{"compound": "AlVO3", "space_group": "R-3", "system": "temperature: 300, mass of: V, mass: 27.0", "method": "Boltzmann equation in the hybrid HSE06, with V's mass set to 27", "mean relative phonon linewidth at room temperature (BTE, HSE06, one element's mass changed) [%]": 0.84, "κC/(κP + κC) at room temperature (phonon BTE, HSE06, mass substitution on one element) [%]": 2.18, "proportion of heat-carrying phonon scattering due to 4-phonon interactions at room temperature (Peierls-Boltzmann equation, HSE06 hybrid functional, one element assigned a different mass) [%]": 3.4, "phonon mean free path at 50% cumulative lattice thermal conductivity at room temperature (BTE, HSE06, one element's mass changed) [nm]": 38.1}
{"compound": "MgMnGe2O6", "space_group": "C2/c", "system": "temperature: 300, mass of: Mn, mass: 24.3", "method": "Boltzmann equation in the hybrid HSE06, with Mn's mass set to 24.3", "mean relative phonon linewidth at room temperature (BTE, HSE06, one element's mass changed) [%]": 1.63, "κC/(κP + κC) at room temperature (phonon BTE, HSE06, mass substitution on one element) [%]": 7.46, "proportion of heat-carrying phonon scattering due to 4-phonon interactions at room temperature (Peierls-Boltzmann equation, HSE06 hybrid functional, one element assigned a different mass) [%]": 5.3, "phonon mean free path at 50% cumulative lattice thermal conductivity at room temperature (BTE, HSE06, one element's mass changed) [nm]": 40.7}
{"compound": "Y2NS", "space_group": "R-3m", "system": "temperature: 300, mass of: S, mass: 89.0", "method": "Boltzmann equation in the hybrid HSE06, with S's mass set to 89", "mean relative phonon linewidth at room temperature (BTE, HSE06, one element's mass changed) [%]": 0.90, "κC/(κP + κC) at room temperature (phonon BTE, HSE06, mass substitution on one element) [%]": 0.65, "proportion of heat-carrying phonon scattering due to 4-phonon interactions at room temperature (Peierls-Boltzmann equation, HSE06 hybrid functional, one element assigned a different mass) [%]": 8.5, "phonon mean free path at 50% cumulative lattice thermal conductivity at room temperature (BTE, HSE06, one element's mass changed) [nm]": 39.4}
{"compound": "CaFeOSe", "space_group": "Pnma", "system": "temperature: 300, mass of: Se, mass: 16.0", "method": "Boltzmann equation in the hybrid HSE06, with Se's mass set to 16", "mean relative phonon linewidth at room temperature (BTE, HSE06, one element's mass changed) [%]": 1.96, "κC/(κP + κC) at room temperature (phonon BTE, HSE06, mass substitution on one element) [%]": 3.34, "proportion of heat-carrying phonon scattering due to 4-phonon interactions at room temperature (Peierls-Boltzmann equation, HSE06 hybrid functional, one element assigned a different mass) [%]": 6.5, "phonon mean free path at 50% cumulative lattice thermal conductivity at room temperature (BTE, HSE06, one element's mass changed) [nm]": 58.4}